1. Pb₅SrTe₆ (#12), +4.5% (010) biaxial strain, out-of-plane dimension fixed: DFT (PBEsol) (remark: doubtful) average electronic part of the relative permittivity 19.20, orientationally averaged refractive index in the long-wavelength limit 4.381
2. Au₄Mo (#166): DFT (PBEsol) lowest zone-center optical phonon frequency (negative if imaginary) 32.09 1/cm